{"compound": "atomic H adsorbed on Ru(10-15) precovered with 2.4 (Cp) per nm²", "system": "1.69 nm² cell", "method": "rev-vdW-DF2", "remark": "the search may have missed a lower arrangement of the layer", "closest H(ads)–Ru(surf) contact [Å]": 1.81}